Simulation summary

PBEsol+SOC predicts that cubic LaYGaSi (F-43m) has a heat of formation of -0.55 eV per atom.